DFT results

| compound | symmetry | case | functional | result |
|---|---|---|---|---|
| LiCaAlP2 | Pmmm | -2.25% biaxial strain in the (001) plane | PET-MAD-S 1.6 (machine-learned potential) | strain energy 4.470 meV per atom; mean in-plane stress σ_∥ (positive = tensile) -1.349 GPa |
| Ni₃PdGe₂Si₂ | Pm | (001) plane strained biaxially by -1% | MACE-MPA-0 (machine-learned potential) | strain energy 1.664 meV per atom; mean in-plane stress σ_∥ (positive = tensile) -2.003 GPa |
| GaInSSe | - | 2D sheet, +1.2% in-plane uniaxial strain perpendicular to the shortest lattice vector | DFT (PBE) | strain energy 0.537 meV per atom; 2D uniaxial stress σ (positive in tension) 0.601 N/m |
| GaInSe₂ | P3m1 | +3% strain along [112̄0], no Poisson relaxation | PET-MAD-S 1.6+D3(BJ) (machine-learned potential) | strain energy 5.516 meV per atom; uniaxial normal stress (compression negative) 2.172 GPa |
| MoW₃O₁₂ | P4/mmm | (110) plane strained biaxially by -1% | DFT-LDA | strain energy 4.229 meV per atom; mean in-plane stress σ_∥ (positive = tensile) -4.757 GPa |
| Ti3SiO8 | C2/m | -2% biaxial strain in the (001) plane | DFT (PBEsol) | strain energy 8.990 meV per atom; mean in-plane stress σ_∥ (positive = tensile) -7.178 GPa |
| SiC (silicon carbide) | Amm2 | (001) in-plane biaxial strain of +3%, no out-of-plane cell relaxation | DFT (PBE) | strain energy 25.68 meV per atom; mean in-plane stress σ_∥ (positive = tensile) 11.46 GPa |
| Au₃Na₄ | Cmmm | (001) plane strained biaxially by +0.5% | MACE-MPA-0 (machine-learned potential) | strain energy 0.150 meV per atom; mean in-plane stress σ_∥ (positive = tensile) 0.210 GPa |
| GeBiSbTe₄ | R3m | -1.2% [11̄00] uniaxial strain | DFT-LDA | strain energy 0.786 meV per atom; uniaxial normal stress (compression negative) -0.696 GPa |
| galena (PbS) | Fm-3m | +1% uniaxial strain along [110] | PET-OMAD-S (machine-learned potential) | strain energy 0.358 meV per atom; uniaxial normal stress (compression negative) 0.438 GPa |
| Ni₂Pt₃Fe | P2/m | (001) plane strained biaxially by +0.8% | EAM (force field) | strain energy 1.437 meV per atom; mean in-plane stress σ_∥ (positive = tensile) 2.257 GPa |
| Ga2AsSb | P3m1 | +3% biaxial strain in the (0001) plane | PBE+D3(BJ) | strain energy 17.50 meV per atom; mean in-plane stress σ_∥ (positive = tensile) 3.467 GPa |